Computed values

Rb4GaBr5 (space group I4, no. 79); PET-OMat-S (machine-learned potential); lowest optical phonon frequency at Γ (imaginary shown as negative) 25.52 cm⁻¹
CaZr2TeO8 (space group Cmmm), -1.5% biaxial strain in the (001) plane; DFT (r2SCAN); strain energy 5.926 meV/atom; mean in-plane normal stress in the tension-positive convention -5.011 GPa
TaTi2Al4 (space group I4/mmm, no. 139); r²SCAN+rVV10; cell volume per atom 16.1 Å^3/atom
CaNi4O8 (space group R-3m), -1% uniaxial strain along [0001]; hybrid DFT (HSE06); cell volume per atom 11.8 Å^3/atom
Cs2HgI (space group Cmcm); HISS; calculated electronic band gap 0.00 eV
Ba2Pt2RhAuB4 (space group C222, no. 21); vdW-DF3-opt2; D(E) averaged from about 0.2 eV below to about 0.2 eV above E_F 0.330 states/eV per atom
AlSb (space group Pa-3, no. 205); DFT (PBEsol); ΔH_f -0.03 eV per atom; vs experimental value: AlSb (zincblende, F-43m): formation enthalpy = -50.2 kJ/mol (300 K)
InAlMo2O8 (space group P-3m1, no. 164), +1% biaxial strain in the (0001) plane, other dimensions held; DFT (r2SCAN); strain energy 1.990 meV/atom; mean in-plane normal stress in the tension-positive convention 1.936 GPa